| Crystal | Space group | Method | Result |
|---|---|---|---|
| ScAlN$_{2}$ | Pmc2$_{1}$ | hybrid DFT (HSE06) | HSE06 Fermi surface complexity factor for electrons 1.1; HSE06 conduction-band effective mass in the light-mass direction 0.78 mₑ; largest principal electron effective mass (HSE06) 0.96 mₑ; HSE06 minimum direct CB1–CB2 splitting near the CBM 0.30 eV; assured electron Fermi-surface complexity factor N$_{v}$*K* at the HSE06 level 1; assured electron density-of-states effective mass (HSE06) 0.40 mₑ |
| Sr$_{3}$Cu$_{2}$Sc$_{2}$O$_{5}$S$_{2}$ | I4/mmm | hybrid DFT (HSE06) | HSE06 Fermi surface complexity factor for electrons 0.9; HSE06 conduction-band effective mass in the light-mass direction 0.38 mₑ; largest principal electron effective mass (HSE06) 0.50 mₑ; HSE06 minimum direct CB1–CB2 splitting near the CBM 0.60 eV; assured electron Fermi-surface complexity factor N$_{v}$*K* at the HSE06 level 0.9; assured electron density-of-states effective mass (HSE06) 0.39 mₑ |
| Ba2ZnO3 | C2/c | hybrid DFT (HSE06) | HSE06 Fermi surface complexity factor for electrons 1; HSE06 conduction-band effective mass in the light-mass direction 0.34 mₑ; largest principal electron effective mass (HSE06) 0.42 mₑ; HSE06 minimum direct CB1–CB2 splitting near the CBM 0.64 eV; assured electron Fermi-surface complexity factor N$_{v}$*K* at the HSE06 level 1; assured electron density-of-states effective mass (HSE06) 0.37 mₑ |
| CuNbN2 | R-3m | hybrid DFT (HSE06) | HSE06 Fermi surface complexity factor for electrons 4.2; HSE06 conduction-band effective mass in the light-mass direction 0.37 mₑ; largest principal electron effective mass (HSE06) 0.47 mₑ; HSE06 minimum direct CB1–CB2 splitting near the CBM 2.38 eV; assured electron Fermi-surface complexity factor N$_{v}$*K* at the HSE06 level 4.2; assured electron density-of-states effective mass (HSE06) 1.04 mₑ |
| Zn$_{2}$Ti$_{3}$O$_{8}$ | P6$_{3}$mc | hybrid DFT (HSE06) | HSE06 Fermi surface complexity factor for electrons 4.5; HSE06 conduction-band effective mass in the light-mass direction 1.76 mₑ; HSE06 minimum direct CB1–CB2 splitting near the CBM 0.00 eV; assured electron Fermi-surface complexity factor N$_{v}$*K* at the HSE06 level 4.4; assured electron density-of-states effective mass (HSE06) 6.23 mₑ; min[E$_{CB2}$(k) − E$_{CB1}$(k)] for k near the CBM (HSE06, up to 5 eV) 0.00 eV |
| TaVO5 | Pnma | hybrid DFT (HSE06) | HSE06 Fermi surface complexity factor for electrons 1; HSE06 conduction-band effective mass in the light-mass direction 0.61 mₑ; largest principal electron effective mass (HSE06) 0.95 mₑ; HSE06 minimum direct CB1–CB2 splitting near the CBM 0.07 eV; assured electron Fermi-surface complexity factor N$_{v}$*K* at the HSE06 level 1; assured electron density-of-states effective mass (HSE06) 0.72 mₑ |
| GaAlN2 | P3m1 | hybrid DFT (HSE06) | HSE06 Fermi surface complexity factor for electrons 1; HSE06 conduction-band effective mass in the light-mass direction 0.26 mₑ; largest principal electron effective mass (HSE06) 0.26 mₑ; HSE06 minimum direct CB1–CB2 splitting near the CBM 2.68 eV; assured electron Fermi-surface complexity factor N$_{v}$*K* at the HSE06 level 1; assured electron density-of-states effective mass (HSE06) 0.26 mₑ |
| orthorhombic lanthanum yttrium oxide | Pnma | hybrid DFT (HSE06) | HSE06 Fermi surface complexity factor for electrons 1.7; HSE06 conduction-band effective mass in the light-mass direction 2.20 mₑ; largest principal electron effective mass (HSE06) 2.53 mₑ; HSE06 minimum direct CB1–CB2 splitting near the CBM 0.05 eV; assured electron Fermi-surface complexity factor N$_{v}$*K* at the HSE06 level 1.7; assured electron density-of-states effective mass (HSE06) 3.49 mₑ |